Simulation summary

When Sn5C2Ge3 [Cm] is calculated with r²SCAN (remark: without LO-TO splitting), the highest optical phonon frequency at Γ is 562 cm^-1.